Computed values

the reaction Sc(N(CH3)2)3* → Sc(CH3NCH2)(N(CH3)2)2* + H* on Al/Sc-terminated Al3Sc(111) precovered with 3.4 N(CH3)2 per nm², 2.03 nm² cell | harmonic transition-state theory on rev-vdW-DF2 (remark: this method missed its lab check on clean surfaces' barriers; the layer rearranges into a higher form than its reference, and a lower one may exist; an adsorbed state may be short-lived; the surface itself rearranges; may be too fast, as any rise to the separated fragments isn't counted) | log10 of the forward rate constant in s⁻¹ (200 °C) 5.4 | log10 of the forward rate constant in s⁻¹ (300 °C) 6.6 | log10 of the forward rate constant in s⁻¹ (400 °C) 7.5